{"formula": "wolframite indium niobate", "case": "rhenium replacing niobium (Re_Nb), 1 out of 4", "xc": "r2SCAN+D3(BJ)-ATM", "total spin magnetic moment of the cell [Bohr magnetons]": 2, "maximum atom-resolved spin moment [Bohr magnetons]": 1.010}
{"formula": "cubic TbNi4Au", "sg": "F-43m, no. 216", "case": "neutral terbium vacancy (V_Tb), 24-atom supercell", "xc": "r2SCAN", "density of states within about 0.4 eV of the Fermi energy [states/eV per atom]": 1.248, "spin polarisation near the Fermi level [%]": -70.80, "total spin magnetic moment of the cell [Bohr magnetons]": 26.4, "maximum atom-resolved spin moment [Bohr magnetons]": 5.916}
{"formula": "orthorhombic LaO3", "sg": "Cmcm, no. 63", "xc": "SevenNet-0 (machine-learned potential)", "lowest optical-branch frequency at the BZ center (negative for an imaginary mode) [cm⁻¹]": 85.62}
{"formula": "monoclinic Y3Pt2Ni", "sg": "P2_1/m, no. 11", "case": "calcium replacing yttrium (Ca_Y) (next to 1 Ni and 6 Pt), 1 out of 12", "xc": "r2SCAN+SOC", "remark": "doubtful: it includes the strain energy of another functional's geometry", "substitution energy E_sub [eV]": 0.82}
{"formula": "hexagonal BaMg3", "sg": "P6_3/mmc, no. 194", "xc": "PBEsol", "ΔEf [eV/atom]": 0.00}
{"formula": "orthorhombic InAu3Sn", "sg": "Pmmn, no. 59", "xc": "r2SCAN", "calculated E_gap [eV]": 0.00}
{"formula": "rhombohedral W6Ni7(10-11) surface", "sg": "R-3m, no. 166", "case": "slab thickness = 4.0 Å", "xc": "r2SCAN+rVV10", "calculated E_gap [eV]": 0.00}
{"formula": "rhombohedral Sc2BiSe", "sg": "R-3m, no. 166", "case": "tantalum replacing scandium (Ta_Sc), 1 out of 14", "xc": "vdW-DF2", "remark": "doubtful: it includes the strain energy of another functional's geometry", "substitution energy E_sub [eV]": 3.32}
{"formula": "hexagonal Mg7Sb", "sg": "P-6m2, no. 187", "case": "neutral magnesium vacancy (V_Mg) (site 3 of 3), supercell size: 48 atoms, chemical potential limit: Mg-rich", "xc": "vdW-DF-cx", "remark": "doubtful: it includes the strain energy of another functional's geometry", "formation energy E_f [eV]": 0.61}
{"formula": "rhombohedral Ca2RhAl(11-20) surface", "sg": "R3m, no. 160", "case": "slab thickness = 4.2 Å", "xc": "PBEsol", "work function Φ [eV]": 2.80}
{"formula": "La2Pd2Sn", "sg": "P4/mbm", "case": "(101) surface, 12.2 Å film", "xc": "PBEsol", "density of states within about 0.2 eV of the Fermi energy [states/eV per atom]": 0.652}
{"formula": "orthorhombic ordered Mg0.5Cd0.5S", "sg": "Pmc2_1, no. 26", "case": "neutral magnesium-on-cadmium antisite defect (Mg_Cd), 32-atom supercell", "xc": "HSE06", "average outward relaxation of the first-neighbor shell around the defect [Å]": -0.080, "maximum host-atom displacement Δr_max [Å]": 0.087}
{"formula": "MnCr2SnO6", "sg": "R3", "xc": "GAM", "maximum atom-resolved spin moment [Bohr magnetons]": 4.501}
{"formula": "tetragonal Rb3Mn2Br7", "sg": "I4/mmm, no. 139", "case": "neutral manganese vacancy (V_Mn), 24-atom supercell", "xc": "mTASK", "remark": "not the ground state", "calculated widest band gap in the vicinity of the Fermi level [eV]": 2.928, "calculated HOMO-LUMO energy gap ΔEHL [eV]": 0.000}
{"formula": "rhombohedral H3SBr", "sg": "R3m, no. 160", "xc": "HSE06+D3", "calculated E_gap [eV]": 5.74}
{"formula": "orthorhombic Ag2GeSSe2", "sg": "Cmc2_1, no. 36", "xc": "PBEsol", "remark": "without LO-TO splitting", "ω_max(Γ) [cm⁻¹]": 324}
{"formula": "monoclinic La2AgP2O(110) surface", "sg": "C2/m, no. 12", "case": "slab thickness = 12.1 Å", "xc": "HISS+SOC", "CBM depth below vacuum [eV]": 2.11}
{"formula": "monoclinic La3CuO6(110) surface", "sg": "P2/m, no. 10", "case": "slab thickness = 12.6 Å", "xc": "r2SCAN", "surface energy [J m⁻²]": 0.79}
{"formula": "MgZr3Ni8", "sg": "Cm", "xc": "HSE06", "density of states within about 0.4 eV of the Fermi energy [states/eV per atom]": 0.515}
{"formula": "CaYPd4Al2", "sg": "P-6m2", "case": "(11-20) surface, 6.5 Å film", "xc": "HSE06", "density of states within about 0.2 eV of the Fermi energy [states/eV per atom]": 0.424}
{"formula": "orthorhombic Fe2Ir(001) surface", "sg": "Cmcm, no. 63", "case": "slab thickness = 6.0 Å", "xc": "PBEsol+DMFT", "remark": "not the ground state", "highest long-lived on-site d-electron moment in the paramagnetic (PM) phase [Bohr magnetons]": 2.114, "largest unscreened (instantaneous) d-shell local moment [Bohr magnetons]": 2.573}
{"formula": "hexagonal SrPtSb(11-20) surface", "sg": "P-6m2, no. 187", "case": "slab thickness = 11.3 Å", "xc": "PBEsol", "surface energy [J m⁻²]": 0.96}
{"formula": "rocksalt indium monotelluride", "case": "sodium replacing indium (Na_In), 1 out of 16", "xc": "HSE06", "remark": "doubtful: it includes the strain energy of another functional's geometry", "substitution energy E_sub [eV]": -1.24}
{"formula": "triclinic ordered GaP0.5Sb0.5", "sg": "P1, no. 1", "case": "neutral antimony vacancy (V_Sb) (site 1 of 3), relative to the pure elements, supercell of 24 atoms", "xc": "HSE06", "remark": "doubtful: it includes the strain energy of another functional's geometry", "formation energy E_f [eV]": 2.67}